Simulation summary

At the r2SCAN level, Au2CsIn3 (#164) shows an enthalpy of formation of -0.29 eV/atom.

At the r2SCAN level, sodium metaniobate (NaNbO3) (#7) shows an enthalpy of formation of -2.74 eV/atom. Measurements on NaNbO3 (rhombic, Pbcm) find a formation enthalpy of -1325 kJ/mol (298 K).

According to PBEsol, AlCoRuTi (#216) has an enthalpy of formation of -0.73 eV/atom.

At the r2SCAN level, Mg3O2Sc9 (#164) shows an enthalpy of formation of -0.92 eV/atom.

At the r2SCAN level, HfMo3O8 (#186) shows an enthalpy of formation of -2.42 eV/atom.

According to r²SCAN+rVV10, AsOsSe (#14) has an enthalpy of formation of -0.35 eV/atom.

At the r2SCAN level, MoN4Si (#160) shows an enthalpy of formation of -0.42 eV/atom.

According to r2SCAN, B2NiTaV (#44) has an enthalpy of formation of -0.69 eV/atom.

According to HSE06, LiCa5Mg9P9S (P3m1) has an enthalpy of formation of -1.15 eV/atom.

At the r²SCAN+rVV10 level, S5SbSe (#1) shows an enthalpy of formation of -0.01 eV/atom.

At the r2SCAN level, ZrTi2 (C2/m) shows an enthalpy of formation of 0.06 eV/atom.

According to r²SCAN+rVV10, Tl4Ge8S3 (R-3m) has an enthalpy of formation of -0.19 eV/atom.